DFT results

When Sb on Mg's site in MgO in Fm-3m (charge -1) is calculated with HSE, the on-site force constant of Sb (softest direction) is 14.2 eV/Å², the on-site force constant of Sb (intermediate direction) is 17.4 eV/Å² and the on-site force constant of Sb (stiffest direction) is 17.4 eV/Å².